We ran PBE+D3(BJ) on a neutral bromine-on-chlorine antisite in LiBiCl2Br2 (space group No. 65) (24-atom supercell, elemental reference states) and found that its defect formation energy is 0.32 eV.

When In3AlN4 (space group No. 8) is calculated with HSE06@PBE, the calculated band-gap energy is 1.48 eV.